Computed values

When BaCaZnAs2 (Cmc21) is calculated with r²SCAN+rVV10 and r²SCAN, the mean energy of the longitudinal polar phonons is 24 meV.
When LiY(CN2)2 (Pbcn) is calculated with r2SCAN meta-GGA (remark: has imaginary modes), the clamped-ion dielectric permittivity ε(∞) is 3.61, the optical refractive index is 1.90, the birefringence δ is 0.567, the normal-incidence reflectivity from ε∞ is 0.096, the electronic dipole polarizability is 11.6 Å³ per formula unit and the max. polar LO freq. is 2251 cm^-1.